Within r2SCAN, Ba3SrI4Br4 (Pm) is found to have a calculated band gap of 4.0 eV.